Computed values

According to r²SCAN, against HSE06's band edges, P on S's site in LiAgAlBS4 [I-4] has a defect's donor level, below the conduction-band bottom of 2.92 eV, a defect's acceptor level, above the valence-band top of 1.31 eV, a defect's deepest level, from the nearer band edge of 1.31 eV, a peak energy of the acceptor's emission of 1.79 eV and a defect's classical barrier to capture of 3.12 eV.

According to r²SCAN, against HSE06's band edges, interstitial Ne in BeSiN2 [P41212] has a defect's donor level, below the conduction-band bottom of 5.38 eV and a defect's deepest level, from the nearer band edge of 1.01 eV.

At the r²SCAN, against HSE06's band edges level, Cu at the Ga position (Cu<sub>Ga</sub>) in Ga<sub>3</sub>AlN<sub>4</sub> [I-42m] shows a defect's donor level, below the conduction-band bottom of 2.82 eV, a defect's acceptor level, above the valence-band top of 1.59 eV and a depth of Cu's deepest level of 1.59 eV.

At the r²SCAN, against HSE06's band edges level, H in an interstitial position (H<sub>i</sub>) in CuHgBeInTe<sub>4</sub> [I-4] shows a defect's donor level, below the conduction-band bottom of 0.64 eV, a defect's acceptor level, above the valence-band top of 0.74 eV, a defect's deepest level, from the nearer band edge of 0.64 eV and a formation energy of interstitial H⁺ at the valence-band top of 1.18 eV.

At the r²SCAN, against HSE06's band edges level, H in an interstitial position (H<sub>i</sub>) in NaGaSiO<sub>4</sub> [R3] shows a defect's donor level, below the conduction-band bottom of 1.53 eV, a defect's acceptor level, above the valence-band top of 4.39 eV, a defect's deepest level, from the nearer band edge of 1.53 eV and a formation energy of interstitial H⁺ at the valence-band top, from H2 gas of -2.28 eV.

According to r²SCAN, against HSE06's band edges, interstitial H in Mg7Zn4RuF24 [Pmmm] has a defect's donor level, below the conduction-band bottom of 3.18 eV, a defect's acceptor level, above the valence-band top of 1.59 eV, a defect's deepest level, from the nearer band edge of 1.59 eV and a formation energy of interstitial H⁺ at the valence-band top of 1.47 eV.

According to r²SCAN+rVV10, against HSE06's band edges, Au on Hg's site in K2HgSnS4 [I-42m] has a defect's donor level, below the conduction-band bottom of 1.82 eV, a defect's acceptor level, above the valence-band top of 1.20 eV, a defect's deepest level, from the nearer band edge of 1.20 eV, a peak energy of the acceptor's emission of 1.02 eV and a defect's classical barrier to capture of 0.35 eV.

According to r²SCAN+rVV10, against HSE06's band edges, interstitial H in AgAu2NbTe4 [P-42m] has a defect's donor level, below the conduction-band bottom of 1.10 eV, a defect's acceptor level, above the valence-band top of 0.37 eV, a defect's deepest level, from the nearer band edge of 0.37 eV and a formation energy of interstitial H⁺ at the valence-band top of 1.49 eV.

At the r²SCAN+rVV10, against HSE06's band edges level, Sn at the Sb position (Sn<sub>Sb</sub>) in CsSbO<sub>2</sub> [C2/c] shows a defect's donor level, below the conduction-band bottom of 2.85 eV, a dopant acceptor level above the valence-band top of 1.39 eV and a defect's deepest level, from the nearer band edge of 1.39 eV.

At the r²SCAN, against HSE06's band edges level, an O vacancy (V<sub>O</sub>) in Mg<sub>2</sub>TiO<sub>4</sub> [P4<sub>1</sub>22] shows a defect's donor level, below the conduction-band bottom of 1.16 eV and a defect's deepest level, from the nearer band edge of 1.50 eV.

According to r²SCAN+rVV10, against HSE06's band edges, a Te vacancy (V<sub>Te</sub>) in KSrCaYTe<sub>4</sub> [P2/m] has a defect's donor level, below the conduction-band bottom of 0.22 eV and a defect's deepest level, from the nearer band edge of 1.05 eV.

At the r²SCAN, against HSE06's band edges level, Na at the Sr position (Na<sub>Sr</sub>) in Sr<sub>2</sub>BiAlO<sub>6</sub> [P2<sub>1</sub>/c] shows a defect's donor level, below the conduction-band bottom of 1.72 eV, a defect's acceptor level, above the valence-band top of 0.66 eV and a defect's deepest level, from the nearer band edge of 0.66 eV.

At the r²SCAN+rVV10, against HSE06's band edges level, interstitial H in Zn3BeTe4 [R3m] shows a defect's donor level, below the conduction-band bottom of 2.13 eV, a defect's acceptor level, above the valence-band top of 0.53 eV, a defect's deepest level, from the nearer band edge of 0.53 eV and a formation energy of interstitial H⁺ at the valence-band top of 1.39 eV.

According to r²SCAN+rVV10, against HSE06's band edges, H in an interstitial position (H<sub>i</sub>) in CdAl<sub>2</sub>SiSb<sub>4</sub> [I-42m] has a defect's donor level, below the conduction-band bottom of 0.92 eV, a defect's acceptor level, above the valence-band top of 0.52 eV, a defect's deepest level, from the nearer band edge of 0.52 eV and a formation energy of interstitial H⁺ at the valence-band top of 1.24 eV.

According to r²SCAN, against HSE06's band edges, P at the S position (P<sub>S</sub>) in Sc<sub>2</sub>SeS<sub>2</sub> [Immm] has a defect's donor level, below the conduction-band bottom of 1.52 eV, a defect's deepest level, from the nearer band edge of 0.62 eV, a defect's acceptor level, above the valence-band top of 0.62 eV, a defect's classical barrier to capture of 0.60 eV and a peak energy of the acceptor's emission of 1.05 eV.

According to r²SCAN+rVV10, against HSE06's band edges, H in an interstitial position (H<sub>i</sub>) in HgBe<sub>4</sub>Te<sub>5</sub> [I-4] has a defect's donor level, below the conduction-band bottom of 1.65 eV, a defect's acceptor level, above the valence-band top of 0.90 eV, a defect's deepest level, from the nearer band edge of 0.90 eV and a formation energy of interstitial H⁺ at the valence-band top of 1.26 eV.